{"compound": "NiGaVO5", "space_group": "No. 15", "method": "a study of an altermagnet's splitting in HSE06 (with r²SCAN+U's k-mesh correction)", "remark": "from a coarse k-mesh", "mean altermagnetic splitting in HSE06 [eV]": 0.037}